| formula | space group | case | theory | remark | result |
|---|---|---|---|---|---|
| MgScGe2 | Amm2 | Na substituting for Sc, 25% Na | SCAN | - | density of states within about 0.4 eV of the Fermi energy 0.389 states/eV per atom |
| B$_{3}$SbAs$_{2}$ | Imm2, orthorhombic | - | r²SCAN | - | mean atomic volume 15 Å^3/atom |
| Pt10AuAlAsP | Pmm2 | - | GGA-PBE | - | mean bond length at the As site for 8-fold coordination 2.531 Å |
| GaAlNP | Pmm2, orthorhombic | neutral gallium vacancy (VGa), 32-atom supercell | GGA-PBEsol | doubtful | density of states within about 0.4 eV of the Fermi energy 0.160 states/eV per atom |